Simulation summary

Compound & Symmetry & Case & Functional & Remark & Result \\
\hline
HgNp(SO4)2 & P-3m1 & - & r²SCAN+rVV10 & - & effective hole mass parallel to the ab plane 4.1 mₑ; effective mass of holes in the c direction 5.6 mₑ \\
InPTe4 & P-42c & - & DFT-HSE06 & - & computed energy gap 1.03 eV \\
SrPtCl6 & C2/c & - & r²SCAN+rVV10 & - & per-atom electron population of the occupied Pt(5d) states 8.0; normalized first moment of the occupied Pt 5d projected density of states about the VBM -3.55 eV; per-atom electron population of the occupied Cl(3p) states 5.4; normalized first moment of the occupied Cl 3p projected density of states about the VBM -2.08 eV \\
W6Mn7 & R-3m & - & DFT-r2SCAN & - & incompressibility 186 GPa \\
CeZnB5O10 & P21/c & - & r²SCAN+U & - & enthalpy of formation -2.81 eV/atom \\
Ca2MgFeO6 & C2/m & - & r²SCAN+U & - & ρλ along the worst axis 42.2 ×10⁻¹⁶ Ω m²; charge-current spin polarization P_j -100 % \\
Rh6Ga2B & Fm-3m & - & DFT-r2SCAN & - & density of electronic states at ε_F 0.66 per eV per atom \\
Sc2Co2Sn & Cmmm & - & DFT-r2SCAN & metallic, and in good metals electrons carry most of the heat & bulk-to-shear modulus ratio 2.04; speed of sound (longitudinal) 5.09 km/s; speed of sound (transverse waves) 2.78 km/s; mean sound velocity v_m 3.10 km/s; Debye temperature 355 K; glass limit of κ_lat 0.88 W/mK \\
LaNdCl6 & P-6 & - & r²SCAN+rVV10 & - & density-of-states mass of conduction electrons 23 mₑ; N_c at 300 K 2.8e+21 cm⁻³; energy difference between the first and second conduction bands 0.08 eV; hole effective mass 2.7 mₑ; m_dh* 6.1 mₑ; VB effective density of states at 300 K 3.8e+20 cm⁻³ \\
Cs2MnICl6 & I4/mmm & - & r²SCAN+U+rVV10 & - & mean atomic volume 33.0 Å3/atom \\
Ni5Si & Cm & - & DFT-r2SCAN & - & plasma frequency 4.13 eV; rms electron group velocity at E_F 2.47 ×10⁵ m/s; product of resistivity and mean free path 8.97 ×10⁻¹⁶ Ω m²; minimum plasma frequency 3.83 eV; max. plasma freq. 4.57 eV; resistivity scaling figure of merit ρλ for the best axis 6.83 ×10⁻¹⁶ Ω m² \\
VSb3(PO4)6 & R3 & - & r²SCAN+U shifted to the HSE06 gap & - & absorption threshold for vertical transitions at α = 1 μm⁻¹ 3.61 eV; computed absorption onset relative to the band gap 0.68 eV; absorption threshold for vertical transitions at α = 10 μm⁻¹ 6.00 eV; absorption coefficient at 589 nm from direct transitions 0.00 per μm; η_max of an ideal 0.5 μm thick solar cell (direct transitions only) 1.5 % \\
La6P2Te3S & C2/m & - & r²SCAN+rVV10 & - & phosphorus electric field gradient (V_zz) 0.33 ×10²¹ V/m²; EFG asymmetry (P) 0.44; sulfur electric field gradient (V_zz) -0.25 ×10²¹ V/m²; EFG asymmetry (S) 0.52; magnitude of the S quadrupole coupling constant 0.418 MHz; max. NQR freq. (S) 0.218 MHz \\
Ba4Zn3Ga2 & C2/m & - & DFT-r2SCAN & - & C44 12.5 GPa; C55 16.8 GPa; C66 14.9 GPa; C15 0.9 GPa; C25 -0.8 GPa; C35 5.4 GPa \\
Sr2In3Ge & Pmm2 & - & DFT-r2SCAN & - & unscreened intraband plasma energy 3.29 eV; lowest of the three principal unscreened plasma energies 2.79 eV; position of the lowest plasmon resonance 11.05 eV; solar absorptance α_s (opaque) 54 %; visible light transmittance of a 10 nm film 23 %; spectral extent of optical hyperbolicity 0.00 eV \\
CaLaO2(O2) & Cm & - & DFT-r2SCAN & - & ⟨V_Bader⟩(Ca) 12.6 Å³; ⟨V_Bader⟩(La) 19.1 Å³; ⟨V_Bader⟩(O) 15.2 Å³ \\
Ca2Mn2O5 & Ima2 & - & r²SCAN+U & - & mean atomic volume 12.2 Å3/atom \\
Na2TlMnF8 & C2/m & - & r²SCAN+U shifted to the HSE06 gap & - & zero-frequency electronic refractive index 1.50; high-frequency dielectric constant 2.26; refractive index at 589 nm 1.52; birefringence Δn at long wavelengths 0.121; Δn at 589 nm 0.129; Abbe number 46 \\
KCuAm2Se4 & Cmcm & - & r²SCAN+rVV10 & - & distance between the nearest copper and selenium atoms 2.43 Å; distance between the nearest americium and selenium atoms 2.87 Å; distance between the nearest potassium and selenium atoms 3.25 Å \\
CsKSiSe3 & C2/m & - & r²SCAN+rVV10 shifted to the HSE06 gap & - & absorption threshold for vertical transitions at α = 1 μm⁻¹ 3.41 eV; computed absorption onset relative to the band gap 0.45 eV; absorption threshold for vertical transitions at α = 10 μm⁻¹ 4.15 eV; absorption coefficient at 589 nm from direct transitions 0.00 per μm; η_max of an ideal 0.5 μm thick solar cell (direct transitions only) 1.5 % \\
La2RuCu3Ga4 & P-4m2 & 99Ru Mössbauer spectroscopy & DFT-r2SCAN & - & ruthenium isomer shift referenced to metallic ruthenium -0.31 mm/s; eQV_zz(Ru) 0.01 mm/s; ruthenium electric field gradient (V_zz) 0.087 ×10²¹ V/m²; EFG asymmetry (Ru) 0.00 \\
LiUSn2S5 & Cmc21 & - & r²SCAN+rVV10 shifted to the HSE06 gap & - & refractive index along the a axis at 589 nm 3.39; refractive index along the b axis at 589 nm 3.44; refractive index for 589 nm light polarised parallel to the c-axis 2.92 \\
Mn2Rh5InB2 & P4/mbm & - & DFT-r2SCAN & - & magnetic moment per atom 0.00 μB per atom \\
TaPd6Cu & P4/mmm & - & DFT-r2SCAN & - & interband ε_2 at 0.5 eV 36; interband ε_2 at 0.75 eV 37; interband ε_2 at 1 eV 29; interband ε_2 at 1.25 eV 23; interband ε_2 at 1.5 eV 33; interband ε_2 at 2 eV 35 \\